Computed values

Crystal & Symmetry & Case & Method & Remark & Result \\
\hline
Y2AlInN4 & R3m & neutral Al-on-In antisite, 32-atom cell, from the pure elements & DFT (PBEsol) & doubtful & formation energy -2.07 eV \\
Ga$_2$S$_2$Te & P1 & - & DFT (PBE) & doubtful & static dielectric constant 11.9 \\
TiSn$_3$O$_8$ (titanium tin oxide) & P3m1 & - & DFT (PBEsol) & - & formation energy -1.71 eV per atom \\
PtSSi(001) slab & P2$_1$3 & 11.7 Å thick film & DFT (PBE) & - & electron affinity 4.92 eV \\
Cl$_3$Mg$_2$P$_3$Sr$_4$ & C2/m & - & WC & doubtful: it includes the strain energy of another functional's geometry & formation energy -1.36 eV per atom \\
FeAsS & P21/c & - & DFT-LDA & - & shortest distance between two atoms 2.151 Å \\
GeSi2C2Sn & P3m1 & (11-20) surface, 5.3 Å film & PBE+D3 & - & surface energy 1.10 J/m² \\
SnGe2SiO8 & P2 & - & DFT (PBEsol) & doubtful & hole mass (harmonic mean over directions) 1.911 m_e \\